compound; system; functional; remark; segregation energy relative to the equivalent site in bulk RuAl (negative if bound), most stable site [eV]
Si_Al substitution at the Σ3 (112)[1-10] STGB in CsCl-type RuAl; solute coverage of 1.15 nm⁻²; PBEsol; "not checked against measurements; the solute's site lies off the boundary plane"; 0.07